YMgTl in P-62m / r²SCAN+rVV10 / density ρ: 7.03 g/cm^3 / energy above the convex hull of competing phases: -122 meV/atom / atomization energy per atom: 3.30 eV per atom / N(EF): 0.10 per eV per atom
LaAgO3 in Pnma, temperature: 300 / Boltzmann equation in PET-MAD, on a structure that the potential relaxed and DFT didn't / coherence (tunnelling) conductivity normalised to total κL at 300 K (BTE, MLIP force constants): 6 % / τ_4ph⁻¹/τ_tot⁻¹ for heat-carrying phonons at T = 300 K (machine-learned potential, Boltzmann equation): 4 % / phonon mean-free-path at a normalised accumulated thermal conductivity of 0.5 at 300 K (Peierls–Boltzmann equation, ML interatomic potential): 22.8 nm
Sr2ErGa2 in P4/mbm / DFT (r2SCAN) (remark: 4f moments left out) / total magnetic moment per atom: 0.00 μB per atom
orthorhombic Bi2SiO5 in Cmc21 / DFT (r2SCAN) / total magnetic moment per atom: 0.00 μB per atom
HgP2Br2 in P21 / r²SCAN+rVV10 / total magnetic moment per atom: 0.00 μB per atom
Ra2P2Se6 in P21/c / hybrid DFT (HSE06) / calculated Eg: 2.98 eV
Sr4As2O in I4/mmm / r²SCAN+rVV10 / low-frequency dielectric constant: 30.8
Zr2HS3Cl3 in Cm / r²SCAN+rVV10 / E_f: -1.63 eV per atom